Computed values

DD-r²SCANH with spin-orbit coupling run on RbTaF6 (R-3) finished: excess of the least direct gap over the band gap by DD-r2SCANH = 0.02 eV
r²SCAN+rVV10 run on PbF4 (I4/mmm) finished: calculated least direct gap = 2.85 eV
r2SCAN meta-GGA run on Pt4B3 (C2/m) finished: density = 16.20 g/cm³, energy above competing phases = 124 meV/atom, cohesive energy = 6.02 eV/atom, states at Fermi level = 0.33 per eV per atom
r2SCAN meta-GGA run on AlZnBa2Si2 (Pmm2) finished: largest atomic moment = 0.08 μB, magnetisation = 0.05 T, size of the spin polarisation at Fermi level = 14 %, lead of parallel spins over the best other order = 3 meV per magnetic atom